Computed values

Compound & Symmetry & System & Method & Result \\
\hline
HfSe$_{4}$W & #10 & +0.75% biaxial strain parallel to (001) & HSE & density of states within about 0.2 eV of the Fermi level 0.437 states/eV per atom \\
AuCuLaSn$_{2}$ & #119 & - & GGA-PBEsol & lowest optical phonon at the zone centre (negative if imaginary) -45.50 cm⁻¹ \\
BaBiHZn & #156 & - & r²SCAN & lowest optical phonon at the zone centre (negative if imaginary) 84.01 cm⁻¹ \\
Au$_{4}$Pd$_{3}$Sc$_{2}$ & #12 & - & HSE & calculated band gap 0.0 eV \\